Calculated properties

* gamma′-Co3Ta, substitutional Li on the Co site, 1/24 substitution: r2SCAN DOS within ~0.4 eV of E_F 0.841 states/eV per atom
* monoclinic IrBaO3 (space group C2/m, No. 12): r2SCAN DOS within ~0.4 eV of E_F 0.380 states/eV per atom, spin polarisation of the electronic states near the Fermi level -33.67 %, maximum local spin moment 0.683 Bohr magnetons
* NbW3S6Se2 (space group Imm2): rVV10 (remark: doubtful) DOS within ~0.4 eV of E_F 0.303 states/eV per atom
* fcc Pt, substitutional Sn, 1/27 substitution: r²SCAN+rVV10 DOS within ~0.4 eV of E_F 1.265 states/eV per atom
* tetragonal Pd14MnW (space group P4/mmm, No. 123): r2SCAN DOS within ~0.4 eV of E_F 0.962 states/eV per atom, spin polarisation of the electronic states near the Fermi level -2.86 %, maximum local spin moment 4.242 Bohr magnetons
* orthorhombic MnMo5Nb6 (space group Immm, No. 71): PBEsol DOS within ~0.4 eV of E_F 0.668 states/eV per atom, Hill shear modulus 89.75 GPa, VRH Young's modulus 238.4 GPa, Poisson's ratio (Voigt–Reuss–Hill average) 0.328, longitudinal wave speed c_L in a polycrystal 6.082 km s⁻¹, polycrystalline transverse sound velocity 3.076 km s⁻¹
* trigonal TaHf4Se10 (space group P-3m1, No. 164), substitutional Bi on the Hf site (site 1 of 2), doped with 6.25% bismuth: rVV10 DOS within ~0.4 eV of E_F 0.266 states/eV per atom
* orthorhombic WRuO5 (space group Pmma, No. 51), substitutional P on the O site (next to 2 Ru), 1/20 substitution: vdW-DF3-opt1 DOS within ~0.4 eV of E_F 0.248 states/eV per atom
* monoclinic TaZrHfSi6 (space group P2, No. 3), substitutional Pb on the Ta site, 1/4 substitution: r2SCAN DOS within ~0.4 eV of E_F 0.296 states/eV per atom
* trigonal Al9CuMo2 (space group P312, No. 149), neutral C in an interstitial position, 36-atom simulation cell: EV93 DOS within ~0.4 eV of E_F 0.355 states/eV per atom
* Cd4HgO5 (space group C2/m), S substituting for O (next to 6 Cd), 1 in 15: PBEsol DOS within ~0.4 eV of E_F 0.298 states/eV per atom
* cubic GaZnIr2 (space group Fm-3m, No. 225): AM05 (remark: doubtful) DOS within ~0.4 eV of E_F 0.328 states/eV per atom
* orthorhombic PtIr5Sc6 (space group Cmmm, No. 65), neutral Ir vacancy (site 2 of 3), 36-atom simulation cell: r2SCAN (remark: doubtful) DOS within ~0.4 eV of E_F 0.368 states/eV per atom
* orthorhombic Zn3PdBa4 (space group Pmm2, No. 25), substitutional Hg on the Zn site (site 3 of 3), 1/12 substitution: r²SCAN+SOC DOS within ~0.4 eV of E_F 0.816 states/eV per atom
* monoclinic Pt3CoTi4Si4 (space group Pm, No. 6), neutral Ti antisite on the Pt site (site 3 of 3), 24-atom simulation cell: BEEF-vdW DOS within ~0.4 eV of E_F 0.661 states/eV per atom
* trigonal Ga2Co3Mn (space group P-3m1, No. 164), neutral Co antisite on the Ga site (site 1 of 3), 36-atom simulation cell: r2SCAN DOS within ~0.4 eV of E_F 0.600 states/eV per atom, spin polarisation of the electronic states near the Fermi level 4.88 %, total spin magnetic moment of the cell 35.77 Bohr magnetons, maximum local spin moment 3.248 Bohr magnetons